Within evGW@r²SCAN, C4H4O2 [No. 4] (+3% biaxial strain in the (001) plane) is found to have a computed energy gap of 8.03 eV. Within r2SCAN, MnNi8Pt2Pd [No. 38] is found to have a crystal density of 11.68 g/cm³, an average nearest-neighbor distance of 2.545 Å, an a-axis length of 3.633 Å, a b lattice parameter of 5.162 Å, a c-axis lattice parameter of 15.48 Å and an average nearest-neighbor distance at the 12-coordinate Ni site of 2.574 Å.